Calculated properties

According to r2SCAN+rVV10, CuBr3 (P-1) has an interband ε2 (0.5 eV) of 54, an interband ε2 (0.75 eV) of 16, an interband ε2 (1 eV) of 10, an interband ε2 (1.25 eV) of 7.8, an interband ε2 (1.5 eV) of 7.7 and an interband ε2 (2 eV) of 7.0.